Simulation summary

Formula  Symmetry  Functional  ΔEf [eV per atom]  measured
B4NbZr  P6/mmm  r2SCAN meta-GGA  -0.91  -
Cd6Tm2Zn  C2/m  r2SCAN meta-GGA  -0.26  -
AlCoFeSi  F-43m  r2SCAN meta-GGA  -0.40  -
Al3Th  P63/mmc  r2SCAN+rVV10  -0.42  formation enthalpy = -26.7 kcal/mol (298 K)